Computed values

Compound & Case & Method & Remark & d(Rh–O), mean over bonds between added atoms and substrate [angstrom] & Mean adsorbate–surface bond length d(Rh–Rh) [angstrom] \\
\hline
thin Rh$_2$O$_3$ layer, melted and quenched, on top of an fcc-Rh(100) surface & layer coverage 43 nm⁻², mean over 2 configurations, surface supercell area 116 Å² & DFT (r2SCAN) & a learned potential made the layer & 2.04 & 3.00 \\